Calculated properties

According to r2SCAN+rVV10 with HSE06 band edges, the α-NdB3O6(10-1)/cubic Ge(100) interface (remark: 4f levels left out) has a VBO (NdB3O6 − Ge) of -3.64 eV and a CBO (NdB3O6 − Ge) of 3.14 eV. At the r2SCAN+rVV10 with HSE06 band edges level, the trigonal CaZn2P2(0001)/rhombohedral MoS2(0001) interface shows a VBO (CaZn2P2 − MoS2) of 0.797 eV and a CBO (CaZn2P2 − MoS2) of 0.882 eV. At the r2SCAN+rVV10 with HSE06 band edges level, Aea2 Si2CN4(100) on I4/mmm CaO2(001) shows a VBO (Si2CN4 − CaO2) of 1.00 eV and a CBO (Si2CN4 − CaO2) of 1.66 eV. At the r2SCAN+rVV10 with HSE06 band edges level, the β-TeO3(01-12)/cubic BAs(110) interface shows a VBO (TeO3 − BAs) of -2.36 eV and a CBO (TeO3 − BAs) of -0.971 eV.